We ran PET-OMat-S (machine-learned potential) on Au3PdSn3 (R-3) and found that its incompressibility is 58 GPa.